Computed values

crystal; space group; system; method; result
ZrReS4; P-6m2; -0.5% biaxial strain in the (0001) plane; r²SCAN+SOC; DOS within ~0.2 eV of EF 0.554 states/eV per atom
rhombohedral LaBiTi₂O₆; R32, No. 155; at a pressure of 7.5 GPa; LAK; DOS within ~0.2 eV of EF 0.362 states/eV per atom
PdAg3Cu2Sn2; Pm; +1% biaxial strain in the (100) plane; GGA-PBE; DOS within ~0.2 eV of EF 0.318 states/eV per atom
trigonal Nb₂CN; P3̄m1, No. 164; ε_biax = +2% in the (0001) plane; GGA-PBE; "DOS within ~0.2 eV of EF 0.482 states/eV per atom; strain-induced change in total energy 16.16 meV atom⁻¹; average in-plane stress (σxx + σyy)/2 (tensile > 0) 11.74 GPa"
tetragonal Pb₂HfNbO₆; P4/mmm, No. 123; uniaxially strained by -3% along [100]; GGA-PBEsol; DOS within ~0.2 eV of EF 0.340 states/eV per atom
W3Cr3Ga2; Pmm2; on the lattice of V3Cr3Ga2; optB88-vdW; DOS within ~0.2 eV of EF 0.565 states/eV per atom
tetragonal Co₂NiSi₆; I4/mmm, No. 139; uniaxially strained by +2% along [110]; AM05; DOS within ~0.2 eV of EF 0.251 states/eV per atom
monoclinic In₂SbBi; P2₁/m, No. 11; ε_biax = +2.4% in the (001) plane; LDA; DOS within ~0.2 eV of EF 0.275 states/eV per atom